{"formula": "isolated Mo adatom on Os(0001) at an A step (square microfacet)", "xc": "transition-state theory on r2SCAN+rVV10", "remark": "this method missed its lab check on barriers", "hopping rate per path along the step edge, at its foot, at 25 °C [s⁻¹]": 1.1e-12, "hopping rate per path along the step edge, at its foot, at 100 °C [s⁻¹]": 1e-07, "hopping rate per path along the step edge, at its foot, at 250 °C [s⁻¹]": 0.047, "hopping rate per path along the step edge, at its foot, at 400 °C [s⁻¹]": 65}
{"formula": "a single Ta adatom at an A step (with a square microfacet) of Hf(0001)", "xc": "transition-state theory on r2SCAN+rVV10 with PBEsol's prefactor", "remark": "this method missed its lab check on barriers; functionals disagree on its spin; the slab's magnetism may be an artefact", "hopping rate per path along the step edge, at its foot, at 25 °C [s⁻¹]": 0.21, "hopping rate per path along the step edge, at its foot, at 100 °C [s⁻¹]": 90, "hopping rate per path along the step edge, at its foot, at 250 °C [s⁻¹]": 91000, "hopping rate per path along the step edge, at its foot, at 400 °C [s⁻¹]": 4.2e+06}
{"formula": "a single Bi adatom at a close-packed step of Au(100)", "xc": "transition-state theory on r2SCAN+rVV10", "remark": "this method missed its lab check on barriers", "hopping rate per path along the step edge, at its foot, at 25 °C [s⁻¹]": 400000, "hopping rate per path along the step edge, at its foot, at 100 °C [s⁻¹]": 8.8e+06, "hopping rate per path along the step edge, at its foot, at 250 °C [s⁻¹]": 3e+08, "hopping rate per path along the step edge, at its foot, at 400 °C [s⁻¹]": 2.1e+09}
{"formula": "a single Ti adatom at an A step (with a square microfacet) of Pt(111)", "xc": "transition-state theory on RPBE with PBEsol's prefactor", "remark": "the same calculation in r2SCAN+rVV10 missed its lab check on barriers", "hopping rate per path along the step edge, at its foot, at 25 °C [s⁻¹]": 0.21, "hopping rate per path along the step edge, at its foot, at 100 °C [s⁻¹]": 110, "hopping rate per path along the step edge, at its foot, at 250 °C [s⁻¹]": 130000, "hopping rate per path along the step edge, at its foot, at 400 °C [s⁻¹]": 6.5e+06}
{"formula": "isolated Zr adatom on Ni(111) at an A step (square microfacet)", "xc": "transition-state theory on RPBE", "remark": "the same calculation in r2SCAN+rVV10 missed its lab check on barriers", "hopping rate per path along the step edge, at its foot, at 25 °C [s⁻¹]": 7.7e+08, "hopping rate per path along the step edge, at its foot, at 100 °C [s⁻¹]": 3.9e+09, "hopping rate per path along the step edge, at its foot, at 250 °C [s⁻¹]": 2.4e+10, "hopping rate per path along the step edge, at its foot, at 400 °C [s⁻¹]": 6.7e+10}
{"formula": "a single Nb adatom at an A step (with a square microfacet) of Ag(111)", "xc": "transition-state theory on r2SCAN+rVV10", "remark": "this method missed its lab check on barriers; the adatom is metastable, as it's lower once it enters or rearranges the surface", "hopping rate per path along the step edge, at its foot, at 25 °C [s⁻¹]": 7.1e+06, "hopping rate per path along the step edge, at its foot, at 100 °C [s⁻¹]": 9.3e+07, "hopping rate per path along the step edge, at its foot, at 250 °C [s⁻¹]": 1.7e+09, "hopping rate per path along the step edge, at its foot, at 400 °C [s⁻¹]": 8.9e+09}
{"formula": "isolated Ta adatom on Cu(111) at an A step (square microfacet)", "xc": "transition-state theory on RPBE with r2SCAN+rVV10's prefactor", "remark": "the same calculation in r2SCAN+rVV10 missed its lab check on barriers; the adatom is metastable, as it's lower once it enters or rearranges the surface; functionals disagree on its spin", "hopping rate per path along the step edge, at its foot, at 25 °C [s⁻¹]": 6.5e+06, "hopping rate per path along the step edge, at its foot, at 100 °C [s⁻¹]": 8.4e+07, "hopping rate per path along the step edge, at its foot, at 250 °C [s⁻¹]": 1.6e+09, "hopping rate per path along the step edge, at its foot, at 400 °C [s⁻¹]": 7.8e+09}
{"formula": "isolated Ru adatom on Pd(111) at an A step (square microfacet)", "xc": "transition-state theory on r2SCAN+rVV10 with PBEsol's prefactor", "remark": "this method missed its lab check on barriers; the adatom is metastable, as it's lower once it enters or rearranges the surface; the slab's magnetism may be an artefact", "hopping rate per path along the step edge, at its foot, at 25 °C [s⁻¹]": 800, "hopping rate per path along the step edge, at its foot, at 100 °C [s⁻¹]": 72000, "hopping rate per path along the step edge, at its foot, at 250 °C [s⁻¹]": 1.2e+07, "hopping rate per path along the step edge, at its foot, at 400 °C [s⁻¹]": 2.1e+08}